DFT results

crystal  case  method  remark  initial-state Ga 1s binding-energy shift (relative to its element's mean in the defect-free film) [eV]  initial-state Ga 1s binding-energy shift (relative to the same atom without the defect) [eV]
InGaZnO4 in the amorphous phase  Ga atom (bonded to 4 O; 3.80 Å from the defect) at interstitial H (charge +1; as a hydroxyl; nearest metals Zn at 2.3 Å, Zn at 2.4 Å, Zn at 2.5 Å, In at 2.5 Å and In at 2.7 Å)  DFT-r2SCAN  not checked against measurements; a learned potential made the glass; without the cell's charged background, about 0.2 eV higher per unit of positive charge; with the core hole its sign may differ  0.14  0.20
a-InGaZnO (In:Ga:Zn = 1:1:4)  Ga atom (bonded to 4 O; 3.81 Å from the defect) at an O vacancy (charge 0; the missing O was bonded to 1 In, 1 Ga and 2 Zn; nearest metals Ga at 1.6 Å, Zn at 1.7 Å, In at 2.4 Å, Zn at 2.6 Å and Zn at 3.3 Å)  DFT-r2SCAN  not checked against measurements; a learned potential made the glass; with the core hole its sign may differ  0.43  -0.09